Computed values

- Mo((CH3)3CN)2(NH) adsorbed on Mo/N-terminated β-Mo2N(001): rev-vdW-DF2 shortest bond from adsorbate Mo to surface N 2.03 Å, shortest bond from adsorbate Mo to surface Mo 2.60 Å, shortest bond from adsorbate N to surface Mo 1.99 Å, C-C bond length within the adsorbate 1.54 Å, longest Mo-N bond length within the adsorbate 2.05 Å, C-N bond length within the adsorbate 1.46 Å